First-principles data

With HISS, we obtain for a Si vacancy with added 3 H near the interface of SiO2 on the polar faces of 4H-SiC (depth 0.7 Å in the 4H-SiC, SiO2 on Si-face (0001), interface 1) (remark: one site in one model; one charge is only metastable; the same calculation in HSE06 missed its lab check) a Fermi level above the 4H-SiC VBM at which charge states +1 and 0 have equal formation energy of -0.01 eV.